DFT results

PBE run on CrAlZnS4 (Imma, #74) finished: volume = 18.2 Å³ per atom
LDA run on KSbS2 (001) (C2/c, #15), 14.6 Å film finished: ionization energy = 4.96 eV